Task: estimate the r2SCAN+rVV10 result for BiIn2AlS6 [C2/c].
Answer: elastic constant C44 6.4 GPa, elastic constant C55 20.3 GPa, elastic constant C66 15.2 GPa, elastic constant C15 -0.3 GPa, elastic constant C25 0.1 GPa and elastic constant C35 -0.8 GPa

Q: What does r2SCAN give for Al2CuMgPd2Y3 [Amm2]?
A: The mean atoms-in-molecules (AIM) charge on Y is 1.62 e, the mean atoms-in-molecules (AIM) charge on Mg is 1.33 e, the mean atoms-in-molecules (AIM) charge on Pd is -2.18 e, the mean atoms-in-molecules (AIM) charge on Cu is -2.39 e and the mean atoms-in-molecules (AIM) charge on Al is 0.28 e.

Task: estimate the r2SCAN result for Au3GaZn [P2_1/m].
Answer: worst-axis ρ0λ 17.0 ×10⁻¹⁶ Ω m²

Task: estimate the r2SCAN result for BInIr2 [Imm2].
Answer: reflectivity at 450 nm 46 %, reflectivity at 550 nm 51 %, reflectivity at 633 nm 51 % and reflectivity at 650 nm 51 %

Q: What does r2SCAN+U give for Sr2NiSbO6 [C2/m]?
A: The average Bader volume of Sr is 15.5 Å^3, the average Bader volume of Ni is 7.7 Å^3, the average Bader volume of Sb is 8.6 Å^3 and the average Bader volume of O is 12.5 Å^3.

Task: estimate the r2SCAN result for Au4Ga3GeSr2 [P-4m2].
Answer: bare Drude plasma energy 4.83 eV, minimum unscreened plasma energy over polarizations 2.61 eV, lowest plasmon excitation energy 11.93 eV, quasi-static Q_LSPR (−ε1/ε2) at 633 nm 0.72, solar-weighted absorptance of an optically thick sample 31 % and daylight transmittance of a 10 nm film 28 %

Task: estimate the r2SCAN+rVV10 result for CsNbRb2Te4 [I-42m].
Answer: basal-plane hole effective mass 1.1 m₀ and hole effective mass along the c axis 1.0 m₀

Q: What does r2SCAN+rVV10 give for Ba2LaSe4Sr [P2/m]?
A: The La NQCC (absolute value) is 9.10 MHz and the highest pure quadrupole resonance frequency of lanthanum is 1.94 MHz.

Q: What does r2SCAN give for Bi5GaPd4 [C2/m]?
A: The average Bader volume of Pd is 19.1 Å^3, the average Bader volume of Ga is 13.9 Å^3 and the average Bader volume of Bi is 29.8 Å^3.

Q: What does r2SCAN give for Y11Rh4In9 [Cmmm]?
A: The Y 4d electron count per atom (filled states) is 2.0, the Y 4d-band center vs. EF (occupied states) is -2.04 eV, the Rh 4d electron count per atom (filled states) is 8.4, the Rh 4d-band center vs. EF (occupied states) is -2.35 eV, the In 5s electron count per atom (filled states) is 1.1 and the In 5s-band center vs. EF (occupied states) is -5.81 eV.

Task: estimate the r2SCAN result for NiPt2Zn3Zr3 [P-62m].
Answer: bare Drude plasma energy 3.66 eV, minimum unscreened plasma energy over polarizations 2.90 eV, lowest plasmon excitation energy 14.52 eV, quasi-static Q_LSPR (−ε1/ε2) at 633 nm 0.06, solar-weighted absorptance of an optically thick sample 40 % and daylight transmittance of a 10 nm film 19 %

Q: What does r2SCAN give for NaBaZrF7 [Pnma]?
A: The mean atoms-in-molecules (AIM) charge on Na is 0.92 e, the mean atoms-in-molecules (AIM) charge on Ba is 1.76 e, the mean atoms-in-molecules (AIM) charge on Zr is 2.85 e and the mean atoms-in-molecules (AIM) charge on F is -0.79 e.

Q: What does r2SCAN give for AgCaLa [P-62m]?
A: The net magnetic moment μ is 0.27 Bohr magnetons per atom.

Task: estimate the r2SCAN+rVV10 result for BiMgNa [P4/nmm].
Answer: computed minimum direct band gap 0.76 eV and bandgap calculated with spin–orbit coupling (SOC) 0.21 eV

Task: estimate the r2SCAN result for Y2AgZn4Ga3 [P-4m2].
Answer: computed band gap Eg 0.00 eV

Task: estimate the r2SCAN result for BaCa8Mg4 [I4/mmm].
Answer: mean atoms-in-molecules (AIM) charge on Ba 0.95 e, mean atoms-in-molecules (AIM) charge on Ca 0.90 e and mean atoms-in-molecules (AIM) charge on Mg -2.01 e